Computed values

elementary step MoCl₄* → MoCl₃* + Cl* on CH₃-covered Mo(110) with 7.1 preadsorbed CH₃ per nm², supercell area of 1.12 nm²; rev-vdW-DF2; Mo-Cl bond length in the transition state (breaking bond) 2.92 Å; transition-state imaginary-mode wavenumber with immobile slab atoms, sign dropped 36 1/cm; net charge on the adsorbate at the saddle point (Bader partitioning) -1.33 e; ΔE_ZPE‡ for the forward reaction -0.02 eV